At the r2SCAN+rVV10 level, P-3m1 NiTe2(0001) on R-3c Ti2O3(0001) shows a shortest film–substrate distance of 2.64 angstrom.
According to r2SCAN+rVV10, Mo3Ge(110) deposited on Sr3SnO(110), lattice match 2 has a work of separation of 2.10 J/m^2, a shortest film–substrate distance of 2.06 angstrom and a contact potential of 2.06 eV.